First-principles data

| Formula | Space group | System | Method | Remark | Result |
|---|---|---|---|---|---|
| YSc3Zn8 | P3m1 | - | PBEsol | - | near-Fermi-level density of states (DOS, window half-width ≈ 0.4 eV) 0.818 states/eV per atom |
| RhHf₃S₆ | R3̄, No. 148 | - | HSE06 | doubtful: it includes the strain energy of another functional's geometry | formation energy -1.49 eV per atom |
| Al₂Zn₂Y | I4/mmm, No. 139 | Ga_Al defect, 1 out of 10 | PET-OMAD-S (machine-learned potential) | - | substitution energy -0.09 eV |
| Cd₄OF₆ | P4₂/nmc, No. 137 | Cl_F defect (site 1 of 2), 1 out of 24 | LDA | doubtful: it includes the strain energy of another functional's geometry | substitution energy 2.54 eV |